Computed values

With r²SCAN+rVV10 and r²SCAN, we obtain for Ag2CdSiTe3S (Cm) (remark: signs depend on the cell's orientation) an e11 coefficient of 0.11 C m⁻², an e12 coefficient of -0.03 C m⁻², an e13 coefficient of 0.01 C m⁻², an e15 coefficient of -0.18 C m⁻², an e24 coefficient of 0.14 C m⁻² and an e26 coefficient of 0.04 C m⁻².

With HSE06 + SOC, we obtain for BiSeI (Pnma) an intrinsic carrier concentration n_i at T = 900 K of 6.2e+16 cm^-3.

With DFT (r2SCAN), we obtain for Pt2SeS (P-4m2) an electron Fröhlich coupling constant of 0.219, a polaron binding energy E_pol (electron) of 3.2 meV, an effective mass of the electron polaron of 0.87 m0 and a mean LO phonon frequency ω_LO of 14 meV.

Calculations on BaSr2Te3 (P-3m1) with r²SCAN+rVV10 and r²SCAN yield a mean LO phonon frequency ω_LO of 19 meV.